DFT results

DFT (LDA) run on hexagonal Co6ZrP4 [P-6m2], (10-10) in-plane biaxial strain of +1.2% finished: density of states within about 0.4 eV of the Fermi level = 0.690 states/eV per atom
r2SCAN+rVV10 run on Ni2Pd2Au3In2 [P1], Cm order finished: density of states within about 0.4 eV of the Fermi level = 0.532 states/eV per atom
optB88-vdW run on MoSn3S5Se3 [Cm] finished: density of states within about 0.4 eV of the Fermi level = 0.482 states/eV per atom
DFT (r2SCAN) run on trigonal Pd2PtFe [P3m1], parallel spins finished: density of states within about 0.4 eV of the Fermi level = 0.811 states/eV per atom, spin polarisation near the Fermi level = -21.66 %, largest spin moment on one atom = 3.160 μB
DFT (LDA) run on rhombohedral Co3Ru2Si10 [R-3m] finished: density of states within about 0.4 eV of the Fermi level = 0.355 states/eV per atom
DFT (r2SCAN) run on orthorhombic ordered W0.75Mo0.25N [Pmm2] finished: density of states within about 0.4 eV of the Fermi level = 0.501 states/eV per atom, energy relative to the Imm2 order = -1.509 meV/atom
DFT (PBEsol) run on monoclinic HgZnAs2P2 [C2], C2 site ordering, fraction of unlike pairs = 50% finished: density of states within about 0.4 eV of the Fermi level = 0.091 states/eV per atom, energy relative to the C2 order with 67% unlike pairs = 4.399 meV/atom
vdW-DF-cx run on lacunar spinel GaNb4S8 finished: density of states within about 0.4 eV of the Fermi level = 0.516 states/eV per atom
rev-vdW-DF2 run on Hf2Zr2NbS10 [P3m1], +0.5% biaxial strain in the (0001) plane finished: density of states within about 0.4 eV of the Fermi level = 0.217 states/eV per atom, energy relative to the unstrained cell = 0.553 meV/atom, mean in-plane stress, positive in tension = 0.803 GPa
hybrid DFT (HSE06) run on triclinic ordered Hf3Te0.75S0.25 [P1], (001) in-plane biaxial strain of +3.6% finished: density of states within about 0.4 eV of the Fermi level = 0.483 states/eV per atom
DFT (PBEsol) run on rhombohedral CoMoSi4 [R-3m] finished: density of states within about 0.4 eV of the Fermi level = 0.380 states/eV per atom
hybrid DFT (HSE06) run on IrCoCu2Al6 [P-3m1], P-3m1 order with 33% unlike pairs finished: density of states within about 0.4 eV of the Fermi level = 0.204 states/eV per atom
DFT (r2SCAN) run on orthorhombic Mo9TiTa2 [Immm] finished: density of states within about 0.4 eV of the Fermi level = 0.525 states/eV per atom
DFT (r2SCAN) run on trigonal Al6Cu2MoNb3 [P3m1], strained +4.5% in shear between [11-20] and [0001] finished: density of states within about 0.4 eV of the Fermi level = 0.311 states/eV per atom, energy relative to the unstrained cell = 10.96 meV/atom, shear stress = 5.222 GPa
v2-sregTM run on Sr2Au10AlGa [P-4m2], -3% uniaxial strain along [001] finished: density of states within about 0.4 eV of the Fermi level = 0.336 states/eV per atom
r2SCAN-L run on cubic WMg6O8 [Fm-3m] finished: density of states within about 0.4 eV of the Fermi level = 0.487 states/eV per atom
r2SCAN+SOC run on trigonal LuBaP2O8 [P-3m1], at 8 GPa finished: density of states within about 0.4 eV of the Fermi level = 0.783 states/eV per atom
DFT (PBEsol) run on tetragonal Al7MgCaSr [P-4m2], at 6 GPa finished: density of states within about 0.4 eV of the Fermi level = 0.264 states/eV per atom
DFT (PBEsol) run on Zr3ZnN2 [P63/mmc] finished: density of states within about 0.4 eV of the Fermi level = 0.471 states/eV per atom
DFT (r2SCAN) run on orthorhombic ZnAu2MgBa [F222], ordered variant in I-4m2 finished: density of states within about 0.4 eV of the Fermi level = 0.443 states/eV per atom
DFT (r2SCAN) run on trigonal Sn2Ni2Pd7Sb [P-3m1], at 8 GPa finished: density of states within about 0.4 eV of the Fermi level = 0.471 states/eV per atom
rMS-RPBEl run on hexagonal AlTiB4 [P6/mmm] finished: density of states within about 0.4 eV of the Fermi level = 0.199 states/eV per atom
DFT (LDA) run on cubic CrBaF6 [Fm-3m], 120° magnetic spiral finished: density of states within about 0.4 eV of the Fermi level = 0.523 states/eV per atom, largest spin moment on one atom = 1.567 μB
r2SCAN+rVV10 run on orthorhombic Hg6S2SeTe3 [Pmmm] finished: density of states within about 0.4 eV of the Fermi level = 0.409 states/eV per atom